Calculated properties

individual Ti adatom on Cu(111) at +3% (tensile) in-plane biaxial strain / r²SCAN+rVV10 (remark: this method missed its lab check on metal adatoms) / adatom adsorption energy, E$_{ads}$ = E(slab+atom) − E(slab) − E(atom): -3.356 eV
single Ru adatom on the Ta(110) surface whose outermost layer is one-quarter Ge / r²SCAN+rVV10 (remark: this method missed its lab check on metal adatoms; the clean slab's structure differs between functionals; the added element's arrangement is assumed) / adatom adsorption energy, E$_{ads}$ = E(slab+atom) − E(slab) − E(atom): -6.711 eV
isolated O adatom on Rh(110) / RPBE (remark: not checked against measurements) / adatom adsorption energy, E$_{ads}$ = E(slab+atom) − E(slab) − E(atom): -4.818 eV
single Ge adatom on Cl-terminated Si(111) (one Cl per surface Si atom) / PBEsol (remark: not checked against measurements; the adatom is metastable, as it's lower once it enters or rearranges the surface) / adatom adsorption energy, E$_{ads}$ = E(slab+atom) − E(slab) − E(atom): -1.586 eV
isolated Au adatom on Al(110) / PBEsol (remark: the same calculation in r2SCAN+rVV10 missed its lab check on metal adatoms) / adatom adsorption energy, E$_{ads}$ = E(slab+atom) − E(slab) − E(atom): -4.622 eV
single Mn adatom on clean TaC(100) / r²SCAN+rVV10 (remark: this method missed its lab check on metal adatoms) / adatom adsorption energy, E$_{ads}$ = E(slab+atom) − E(slab) − E(atom): -2.161 eV
isolated Zn adatom on Nb(110) / PBEsol (remark: the same calculation in r2SCAN+rVV10 missed its lab check on metal adatoms) / adatom adsorption energy, E$_{ads}$ = E(slab+atom) − E(slab) − E(atom): -1.613 eV
single Ti adatom on bare C54-TiSi2(001) / rev-vdW-DF2 (remark: the same calculation in r2SCAN+rVV10 missed its lab check on metal adatoms; the adatom is only metastable, as it can enter the surface; the adatom is metastable, as it's lower once it enters or rearranges the surface; the thin slab distorts; the surface is metastable, as it has a lower form) / adatom adsorption energy, E$_{ads}$ = E(slab+atom) − E(slab) − E(atom): -4.508 eV
one Mo atom adsorbed on two Pd monolayers grown pseudomorphically on W(110) / PBEsol (remark: the same calculation in r2SCAN+rVV10 missed its lab check on metal adatoms; a lower site may have been missed; the adatom is metastable, as it's lower once it enters or rearranges the surface; the added element's arrangement is assumed) / adatom adsorption energy, E$_{ads}$ = E(slab+atom) − E(slab) − E(atom): -5.244 eV
single Ni adatom on monolayer h-BN under 1.5% of biaxial tension / rev-vdW-DF2 (remark: the same calculation in r2SCAN+rVV10 missed its lab check on metal adatoms; the program warned about an electronic state) / adatom adsorption energy, E$_{ads}$ = E(slab+atom) − E(slab) − E(atom): -1.239 eV
a single In adatom on bare AlN(10-10) / r²SCAN+rVV10 (remark: this method missed its lab check on metal adatoms) / adatom adsorption energy, E$_{ads}$ = E(slab+atom) − E(slab) − E(atom): -2.193 eV
isolated P adatom on Re(0001) / PBEsol (remark: not checked against measurements) / adatom adsorption energy, E$_{ads}$ = E(slab+atom) − E(slab) − E(atom): -5.711 eV